Simulation summary

Cd2Zn2S3Se (Cmm2), uniaxial [010] strain of +3.6%; WC; E_strain 5.621 meV/atom; uniaxial normal stress (compression negative) 2.235 GPa
CeSnO4 (P4/mmm), -4.5% equibiaxial strain in (001), other strain components zero; r2SCAN+D3(BJ)-ATM; E_strain 87.86 meV/atom; avg. in-plane stress (+ = tension) -28.46 GPa